{"formula": "Ag2HgSnSe4", "sg": "Pmn2_1, orthorhombic", "xc": "derived from HSE06, and from the study of doping limits (r²SCAN+rVV10, against HSE06's band edges)", "energy difference between the n-type and p-type doping limits [eV]": 0.49}